DFT results

Compound & Space group & Functional & Result \\
\hline
(11$\bar{2}$0)-oriented Y$_2$In surface & P6$_3$/mmc & r2SCAN+rVV10 & workfunction 3.44 eV \\
(11$\bar{2}$0)-oriented Sc$_3$PtCu$_2$ surface & P$\bar{3}$m1 & DFT-r2SCAN & surface energy σ 1.38 J/m2 \\
arsenic(V) fluoride (AsF$_5$) & P6$_3$/mmc & r2SCAN+D4 & ρ 3.32 g cm⁻³; E$_{hull}$ (compound itself excluded from the hull) -335 meV per atom \\
pyrochlore lanthanum dititanate & Fd$\bar{3}$m & Meep, on r2SCAN with the gap of HSE06 & efficiency of one zone of a flat lens at a wavelength of 365 nm 85.3 % \\